We ran DFT (r2SCAN) on As substituting for Si at the Σ3 (112)[1-10] symmetric tilt grain boundary in diamond-cubic Si (substituting for Si 3.2 Å from the boundary plane, charge +1, one solute atom per 1.45 nm²) (remark: not checked against measurements; no finite-size charge correction) and found that its energy change on moving the solute from a substitutional site in bulk Si to the segregation site is -0.07 eV.